DFT results

* cubic Cd4OS3 (space group Pm-3m, no. 221): LDA (remark: doubtful: it includes the strain energy of another functional's geometry) alloy formation enthalpy from the Fm-3m parent compounds CdO and CdS 127.4 meV atom⁻¹